DFT results

With r²SCAN, we obtain for InP [F-43m] (under a constant hydrostatic pressure of 8 GPa, in tension along [100], other stresses relaxed, stress and strain counted from the hydrostatic state) (remark: past the first instability in r2SCAN) a smallest indium–phosphorus separation at maximum stress between atoms that were neighbours at zero strain of 2.63 Å and a longest In-P distance at maximum stress among pairs that are neighbours in the undeformed lattice of 2.63 Å.